Simulation summary

## the gas-phase dissociative ionization e⁻ + CF2I2 → CFI2 + F⁺ + 2 e⁻
B2GP-PLYP-D3(BJ)//ωB97X-D3(BJ) results
remark: this method's mean absolute error is over its lab check's limit
thermochemical reaction threshold ΔE(0 K): 21.98 eV

## dissociative electron capture by SnF3(OH) in the gas phase giving SnF3 + OH⁻
CCSD(T)//ωB97X-D3(BJ) results
remark: not checked against measurements
thermochemical reaction threshold ΔE(0 K): 2.00 eV

## the gas-phase ion-pair formation e⁻ + CH2FCH2 → C2H3F⁺ + H⁻ + e⁻, parent molecule: 2-fluoroethyl radical
PBE0-D3(BJ)//ωB97X-D3(BJ) results
remark: not checked against measurements
thermochemical reaction threshold ΔE(0 K): 10.92 eV

## PtS(g) + e⁻ → Pt⁻(g) + S(g)
B2GP-PLYP-D3(BJ)//ωB97X-D3(BJ) results
remark: not checked against measurements; includes a large, rough spin-orbit shift
thermochemical reaction threshold ΔE(0 K): 2.15 eV

## gas-phase ion-pair formation e⁻ + TaF4(NHtBu) → TaF3(NHtBu)⁺ + F⁻ + e⁻
ωB97M-V//ωB97X-D3(BJ) results
remark: not checked against measurements
thermochemical reaction threshold ΔE(0 K): 9.07 eV

## the gas-phase dissociative ionization e⁻ + Ru(allyl)Cl(CO) → RuCl(CO)⁺ + allyl + 2 e⁻
PBE0-D3(BJ)//ωB97X-D3(BJ) results
remark: not checked against measurements
thermochemical reaction threshold ΔE(0 K): 11.74 eV

## SiO(OH) + H⁺ + 2e⁻ channel in the electron ionization of gas-phase Si(O)H(OH)
ωB97M-V//ωB97X-D3(BJ) results
remark: not checked against measurements
thermochemical reaction threshold ΔE(0 K): 17.20 eV

## the gas-phase dissociative electron attachment e⁻ + GaCl2(NSi2H6) → GaCl2⁻ + NSi2H6
CCSD(T)//ωB97X-D3(BJ) results
remark: not checked against measurements
thermochemical reaction threshold ΔE(0 K): 1.01 eV

## gas-phase DEA reaction MoOCl4 + e⁻ → MoCl4⁻ + O
ωB97M-V//ωB97X-D3(BJ) results
remark: not checked against measurements; unsure, as CCSD(T) disagrees
thermochemical reaction threshold ΔE(0 K): 1.41 eV

## gas-phase dissociative ionization e⁻ + Ru(PhEt)(cod) → Ru(PhEt)⁺ + cod + 2 e⁻, PhEt: ethylbenzene, cod: 1,5-cyclooctadiene
B2GP-PLYP-D3(BJ)//ωB97X-D3(BJ) results
remark: not checked against measurements
thermochemical reaction threshold ΔE(0 K): 10.42 eV

## the gas-phase dissociative electron attachment e⁻ + La(iPr-fmd)2 → La(iPr-fmd)⁻ + iPr-fmd, iPr-fmd: N,N'-diisopropylformamidinato
r2SCAN-D4//ωB97X-D3(BJ) results
remark: not checked against measurements
thermochemical reaction threshold ΔE(0 K): 4.12 eV

## reaction RuOBr4(g) + e⁻ → RuOBr3⁺(g) + Br⁻(g) + e⁻
r2SCAN-D4//ωB97X-D3(BJ) results
remark: not checked against measurements
thermochemical reaction threshold ΔE(0 K): 6.82 eV

## gas-phase DEA reaction MoHCl + e⁻ → MoH⁻ + Cl
r2SCAN-D4//ωB97X-D3(BJ) results
remark: not checked against measurements; a ground state's spin is unsure
thermochemical reaction threshold ΔE(0 K): 3.55 eV

## gas-phase ion-pair formation e⁻ + InMeF → InF⁻ + CH3⁺ + e⁻
CCSD(T)//ωB97X-D3(BJ) results
remark: not checked against measurements
thermochemical reaction threshold ΔE(0 K): 10.04 eV

## the gas-phase dissociative ionization e⁻ + SiH(OEt)2 → SiH(OEt)⁺ + OEt + 2 e⁻
CCSD(T)//ωB97X-D3(BJ) results
remark: not checked against measurements; a structure keeps a stray imaginary mode
thermochemical reaction threshold ΔE(0 K): 11.67 eV

## gas-phase dissociative electron attachment e⁻ + Ni(C2Me2)(CO)2 → Ni(CO)2⁻ + MeC≡CMe, C2Me2: 2-butyne
ωB97M-V//ωB97X-D3(BJ) results
remark: not checked against measurements; the double hybrid and the other functionals disagree
thermochemical reaction threshold ΔE(0 K): 1.02 eV

## dissociative electron attachment to gas-phase Mo(OH)2 producing Mo(OH)⁻ and OH
PBE0-D3(BJ)//ωB97X-D3(BJ) results
remark: not checked against measurements
thermochemical reaction threshold ΔE(0 K): 3.65 eV

## the gas-phase dissociative electron attachment e⁻ + Sn(O)H → SnH + O⁻
PBE0-D3(BJ)//ωB97X-D3(BJ) results
remark: not checked against measurements
thermochemical reaction threshold ΔE(0 K): 2.19 eV

## Mg⁺ production in the gas phase through e⁻ + MgCl → Mg⁺ + Cl + 2e⁻
B2GP-PLYP-D3(BJ)//ωB97X-D3(BJ) results
remark: not checked against measurements
thermochemical reaction threshold ΔE(0 K): 10.78 eV

## gas-phase dissociative electron attachment e⁻ + FeMe2 → FeMe⁻ + CH3
B2GP-PLYP-D3(BJ)//ωB97X-D3(BJ) results
remark: not checked against measurements
thermochemical reaction threshold ΔE(0 K): 1.93 eV

## gas-phase dissociative ionization e⁻ + GaCl(NMe2)2 → Ga(NMe2)2⁺ + Cl + 2 e⁻
PBE0-D3(BJ)//ωB97X-D3(BJ) results
remark: not checked against measurements
thermochemical reaction threshold ΔE(0 K): 10.72 eV

## the gas-phase dissociative electron attachment e⁻ + NbO2(OH) → NbO(OH) + O⁻
CCSD(T)//ωB97X-D3(BJ) results
remark: not checked against measurements; some of this molecule's thresholds have a large triples correction
thermochemical reaction threshold ΔE(0 K): 5.50 eV

## dissociative electron capture by CF3CH2OH in the gas phase giving CF3CH2 + OH⁻, parent molecule: 2,2,2-trifluoroethanol
CCSD(T)//ωB97X-D3(BJ) results
remark: not checked against measurements
thermochemical reaction threshold ΔE(0 K): 2.24 eV

## the gas-phase dissociative ionization e⁻ + GaF3(NCMe) → GaF3⁺ + MeCN + 2 e⁻, NCMe: acetonitrile
B2GP-PLYP-D3(BJ)//ωB97X-D3(BJ) results
remark: not checked against measurements
thermochemical reaction threshold ΔE(0 K): 15.27 eV